{"formula": "OH-terminated α-Al2O3(0001) with 15.3 bridging OH nm⁻²", "case": "band of the bend of OH bonded to two Al (the 3rd highest in wavenumber of 4 such; 2 modes per cell) at the reacting site before the step O-H* + SiMe3Cl → O-SiMe3* + HCl, 1.4 nm² surface cell", "xc": "rev-vdW-DF2", "remark": "not checked against measurements; less sure, as it couples to atoms that were held", "infrared intensity I_⊥ (per cell, field perpendicular to the surface plane) [km/mol]": 4.2}
{"formula": "conversion of surface-bound cyclo[C(CH2)CHCHCHCH] to cyclo[C(CH)CHCHCHCH] by O adatoms, with OH* as co-product, on Rh(211)", "xc": "harmonic transition-state theory on r2SCAN+rVV10//rev-vdW-DF2", "remark": "the same calculation in rev-vdW-DF2 missed its lab check on barriers; the slab's lower magnetic state isn't used", "log10 of the forward rate constant in s⁻¹ at 200 °C, per site at unit coverages": 1.1, "log10 of the forward rate constant in s⁻¹ at 300 °C, per site at unit coverages": 3.1, "log10 of the forward rate constant in s⁻¹ at 400 °C, per site at unit coverages": 4.6, "log10 of the reverse reaction rate per site in s⁻¹ at unit coverages and 300 °C": 3.6}
{"formula": "O-vacancy defect near the interface between SiO2 and Si(111)", "case": "within a-SiO2, 1.0 Å beyond interface 2, first shell of 2 Si", "xc": "HISS", "remark": "one site in one model; shallow levels aren't counted", "most stable charge state over the full Si bandgap [e]": 0.00}
{"formula": "α-cristobalite SiO2(101) with a single-silanol density of 4.9 nm⁻²", "case": "band of the C-N stretch of N bonded to C and Mo (mixed with the skeletal bend at C bonded to three C and N; Mo-N stretch of N bonded to C and Mo; one mode per cell) at the reacting site after the step O-H* + Mo(NtBu)2(NMe2)2 → O-Mo(NtBu)2(NMe2)* + HNMe2, 1.6 nm² surface cell", "xc": "GGA-PBEsol", "remark": "not checked against measurements; the product may have lower forms; rough, from few k-points", "per-cell infrared absorption intensity summed over x and y in the surface plane [km/mol]": 210}
{"formula": "O atom elimination from ReOF3 upon gas-phase electron capture to leave the ReF3⁻ anion", "xc": "B2GP-PLYP-D3(BJ)//ωB97X-D3(BJ)", "remark": "not checked against measurements", "thermodynamic threshold energy at 0 K [eV]": 4.47}
{"formula": "4-atom Cu cluster on the bare, p(2×2)-reconstructed Ge(100) surface with buckled dimers", "case": "lowest-energy 3D or upright configuration", "xc": "r2SCAN+rVV10", "remark": "may include a change of the surface itself; an atom lies within the surface", "d_min(Cu-Cu) in the cluster [angstrom]": 2.42, "d_min(Ge_surf) [angstrom]": 2.34, "total Bader charge of the cluster [e]": 0.30, "cluster-projected net spin moment, Hirshfeld scheme [μ_B]": 0.0, "energy to detach the cluster from the support with its shape held frozen (positive if bound) [eV]": 8.43}
{"formula": "titanium nitride (TiN)", "sg": "#225", "case": "one O atom captured by the Ti monovacancy, O with 3 Ti and 4 N neighbors", "xc": "r²SCAN", "QTAIM atomic charge q(O) [e]": -0.97, "Bader atomic volume of oxygen [Å³]": 9.0}
{"formula": "bare Ru(0001) slab", "case": "(1,3-cyclohexadiene)(p-cymene)ruthenium adsorbed on a full inhibitor layer of (dimethylamino)trimethylsilane (bound by SiMe3(NMe2) → SiC5H14N* + ½ H2; 1.9 per nm²), less one molecule per cell,, surface cell area 1.57 nm²", "xc": "r2SCAN+rVV10", "remark": "not checked against measurements", "adsorption energy for molecular (undissociated) adsorption, negative if favourable [eV]": -2.11}
{"formula": "the gas-phase ion-pair formation e⁻ + IrH2Cl2 → IrHCl2⁺ + H⁻ + e⁻", "xc": "ωB97M-V//ωB97X-D3(BJ)", "remark": "not checked against measurements", "thermodynamic threshold energy at 0 K [eV]": 11.70}
{"formula": "silicon (100) surface in the 2×1 reconstruction with one chlorine atom at each end of every dimer", "case": "etch step (*Si)2(*SiCl)Si• + CF3I(g) → (*Si)2(*SiCl)SiI + CF3(g) (the dangling bond taking I from CF3I), cell area 1.18 nm²", "xc": "rev-vdW-DF2//r2SCAN+rVV10", "remark": "r2SCAN+rVV10 missed its lab check on barriers; no saddle was found; semilocal DFT tends to lower or remove radicals' barriers", "largest forward energy span between any two states of the reaction profile, including desorption [eV]": 0.16}
{"formula": "bare Cu(111)", "case": "tricarbonyl(trimethylenemethane)ruthenium adsorbed on a full inhibitor layer of iodoethane (bound by EtI → C2H5* + I*; 2.7 per nm²), 1.48 nm² cell, gas at 10 Pa", "xc": "transition-state theory on optB88-vdW//r2SCAN+rVV10", "remark": "not checked against measurements; with estimated vibrations", "lg θ_eq for molecular adsorption at 250 °C, with no reactions considered": -9.3}
{"formula": "[NbO(OH)3(H2O)2](aq) + NH3(aq) = [NbO(NH3)(OH)3(H2O)](aq) + H2O", "xc": "r2SCAN-D4/SMD//B3LYP-D4 with 12 explicit outer waters", "remark": "not checked against measurements, and ωB97M-V/SMD's mean absolute error on binding constants is 1.8 log units", "logarithmic equilibrium constant log K at 25 °C": 2.4}
{"formula": "hexagonal TaB2", "xc": "r²SCAN", "remark": "not checked against measurements", "electron-phonon coupling constant λ": 1.10, "λ_tr (∥ a)": 1.03, "transport electron-phonon coupling strength λ_tr for current along c": 1.10, "ω_log [meV]": 19.7}
{"formula": "wurtzite AlN", "sg": "P63mc", "case": "As on N's site", "xc": "r2SCAN with HSE06 band edges", "remark": "such peaks were too low in GaN", "emission maximum assuming radiative electron capture by a center of charge +1 [eV]": 3.54}
{"formula": "gas-phase IrCl2⁺ production via e⁻ + IrCl2(NH2) → IrCl2⁺ + NH2 + 2e⁻", "xc": "ωB97M-V//ωB97X-D3(BJ)", "remark": "not checked against measurements", "thermodynamic threshold energy at 0 K [eV]": 12.61}
{"formula": "unsupported (100) nanosheet comprising 6 cationic layers of orthorhombic Pca21-Hf0.5Zr0.5O2", "case": "polar axis c, Hf and Zr in alternate planes, 1×2 cell, bare, doped with 1 Ti for Hf per 51 Å² cell, dopants in the middle layers", "xc": "one-shot HSE06 on r2SCAN+rVV10 orbitals and geometries", "remark": "not checked against measurements; the doped film is only metastable", "energy of solution of rutile TiO2 with formation of monoclinic HfO2 [eV per Ti]": -0.018}
{"formula": "the aqueous cleavage of the Ge-H bond of GeH(GeH3)2-H (a cluster model of germanium) by water", "case": "1 further explicit water, in pure water, direct path with no adduct", "xc": "ωB97M-V/C-PCM//B3LYP-D4", "remark": "this method missed its lab check", "ΔG_RC relative to isolated reactants (T = 25 °C) [kJ mol⁻¹]": 30.8, "free energy barrier measured from the isolated reactants at 25 °C for forming Ge–O and breaking Ge–H with H transfer [kJ mol⁻¹]": 214.6, "ΔG of the product complex vs. separated reactants (25 °C) [kJ mol⁻¹]": 31.9}
{"formula": "amorphous In2O3 (a-In2O3)", "case": "In atom (bonded to 5 O at 2.03 to 2.29 Å), pristine, quenched model 3", "xc": "r²SCAN", "remark": "such values missed their lab check, which had only other elements; a learned potential made the glass", "indium-115 quadrupolar coupling C_Q [MHz]": 201, "η (EFG)": 0.64}
{"formula": "ScAl7N8", "sg": "Cm", "case": "interstitial Ni, an ordered alloy, in the growth that favours it most, with chemical potentials relative to the elements of 0 eV for Ni", "xc": "r2SCAN with HSE06 band edges", "remark": "a lower state may be missing; not checked against measurements", "defect formation energy at the valence band maximum (q = +2) [eV]": -0.62, "defect formation energy at the valence band maximum (q = +1) [eV]": 1.45, "defect formation energy at the valence band maximum (q = 0) [eV]": 4.38, "defect formation energy at the valence band maximum (q = -1) [eV]": 9.42, "defect formation energy at the valence band maximum (q = -2) [eV]": 14.52, "defect formation energy at mid-gap [eV]": 4.13}
{"formula": "supported Ag_3 cluster on bare NiAl(110)", "case": "adsorption only, no surface reaction", "xc": "r2SCAN+rVV10", "remark": "this method missed its lab check", "energy of the heaped or upright form less the flat-lying form [eV]": 1.00}
{"formula": "zincblende Ge0.5Si0.5", "sg": "#216", "case": "Ta_Ge defect", "xc": "DD-RSH-CAM", "0–0 transition energy for electron capture starting from charge state 0 [eV]": 0.51}
{"formula": "layered hexagonal (held flat) AlN with Lu on 8.33% of the cation sites", "case": "clamped to the wurtzite phase's (0001) plane at -3% biaxial strain, one quasi-random Al44Lu4N48 cell", "xc": "r²SCAN", "remark": "not checked against measurements", "unit-cell edge length a [angstrom]": 3.066, "lattice parameter c [angstrom]": 4.784}
{"formula": "C adlayer on the Co(0001) surface", "case": "supercell area of 0.85 nm²", "xc": "rev-vdW-DF2", "remark": "not checked against measurements; the surface itself rearranges; may be far too high, as forms that rebuild the surface were set aside", "average formation energy per adsorbate with respect to CH4 and H2 gases, 11.8 adsorbates/nm² [eV]": 1.64, "average formation energy per adsorbate with respect to CH4 and H2 gases, 14.1 adsorbates/nm² [eV]": 1.67}
{"formula": "gas-phase dissociative ionization e⁻ + GaH3(NMe3) → GaH3⁺ (as loosely held pieces) + NMe3 + 2 e⁻", "xc": "PBE0-D3(BJ)//ωB97X-D3(BJ)", "remark": "not checked against measurements", "thermodynamic threshold energy at 0 K [eV]": 11.14}